- amorphous indium-zinc oxide (5:1 In:Zn), In atom (bonded to 5 O at 2.07 to 2.27 Å) (the lower in coupling of 2 such), quenched, defect-free, sample ID 2: HSE06 on r²SCAN geometries (remark: such values missed their lab check, which had only other elements; a learned potential made the glass) quadrupole coupling C_Q of ¹¹⁵In -118 MHz